First-principles data

Mn4CoPtNi4 (P4/m), biaxial ε_∥ = +1%, (001) plane / DFT-r2SCAN (remark: not the ground state; doubtful: the run may have ended in a false, metastable or unconverged electronic or spin state) / density of states within about 0.2 eV of the Fermi energy: 0.648 states/eV per atom / spin polarization ratio near the Fermi energy: -38.34 % / highest spin moment of any atom: 3.635 μ_B